First-principles data

GGA-PBEsol run on Ni₃Al₄ (C2/m), (001) face, d_slab = 13.5 Å finished: surface formation energy = 1.6 J/m2
PET-MAD-S 1.6 (machine-learned potential) run on W (Im-3m), (111) surface, 3.6 Å film finished: surface formation energy = 3.8 J/m2 [experiment: W (Im-3m): mean surface energy = 2.9 J/m² (crystal-vapour)]
LDA run on BiSbSTe₂ (Pm), (010) face, d_slab = 6.3 Å finished: surface formation energy = 0.5 J/m2
GGA-PBEsol run on Cd3In (R-3m), (10-10) surface, 3.9 Å film finished: surface formation energy = 0.7 J/m2